Simulation summary

## Pca2₁ HfO2 with Ba on 3.12% and Mo on 3.12% of the cation sites, fully relaxed (zero stress), one Hf30BaMoO64 SQS realization, single ferroelectric domain, Voigt axes 1 ∥ long lattice vector and 3 ∥ P counted from fluorite
r2SCAN+rVV10 results
remark: not checked against measurements
stiffness matrix element C44: 91 GPa
stiffness matrix element C55: 86 GPa
stiffness matrix element C66: 126 GPa

## polar orthorhombic (Pca21) Hf0.25Zr0.75O2 with Ti on 3.12% of the cation sites, fully relaxed (zero stress), one Zr24Hf7TiO64 SQS realization, single ferroelectric domain, Voigt axes 1 ∥ long lattice vector and 3 ∥ P counted from fluorite
GGA-PBEsol results
remark: not checked against measurements
stiffness matrix element C44: 82 GPa
stiffness matrix element C55: 82 GPa
stiffness matrix element C66: 121 GPa